Computed values

According to optB86b-vdW, cubic YPdAg<sub>4</sub> [F-43m] has an average volume per atom of 19 A^3/atom. According to r²SCAN, ScGa3Al2 [P-3m1] has an average volume per atom of 17 A^3/atom. According to PET-OMat-S (machine-learned potential), cubic MnGa [P2<sub>1</sub>3] has an average volume per atom of 14 A^3/atom. According to PET-MAD-S 1.6 (machine-learned potential), V2Pt [Fmmm] has an average volume per atom of 14 A^3/atom. According to LDA, AlB2-type NbB<sub>2</sub> has an average volume per atom of 9 A^3/atom. At the r²SCAN level, tetragonal Pb<sub>2</sub>CdSnTe<sub>4</sub> [P4mm] ((110) biaxial strain, ε = -0.8%) shows an average volume per atom of 32 A^3/atom. According to r²SCAN, trigonal SrMn<sub>2</sub>As<sub>2</sub> [P-3m1] (remark: not the ground state; doubtful: it relaxed to a cell whose proportions differ from the given one's by over 8%) has an average volume per atom of 24 A^3/atom. At the OFR2 level, cubic TiW [Fd-3m] shows an average volume per atom of 16 A^3/atom. At the r²SCAN level, rhombohedral AgCuF<sub>6</sub> [R-3] ((11-20) biaxial strain, ε = -1.2%) shows an average volume per atom of 12 A^3/atom. At the r²SCAN level, tetragonal Rh<sub>2</sub>CuAl<sub>3</sub> [P4/mmm] shows an average volume per atom of 13 A^3/atom. According to optPBE-vdW, trigonal NbWSSe<sub>3</sub> [P3m1] has an average volume per atom of 22 A^3/atom. At the r²SCAN level, chalcopyrite CdSnP<sub>2</sub> [I-42d] shows an average volume per atom of 26 A^3/atom.